Crystal; Symmetry; Case; Functional; Remark; Result
Al2PAs; No. 156; -; LDA; -; theoretical VBM–CBM gap 1.38 eV
wurtzite GaAs; P63mc; -; PBE+D3; -; lowest zone-center optical phonon frequency (negative if imaginary) 52.93 1/cm
PtPd; No. 141; -; PBE; -; "cell parameter a 3.969 Å; unit-cell parameter c 7.822 Å; D_calc 16.26 g/cm3; mean nearest-neighbour distance 2.786 Å; shortest Pt–X distance (X in the first shell) 2.786 Å; first-shell Pt bond distance (max.) 2.806 Å"
AuCu3-type ThSn3; Pm-3m; -1% biaxial strain in the (001) plane; PBEsol; doubtful; average electron speed at the Fermi level 5.584 10⁵ m/s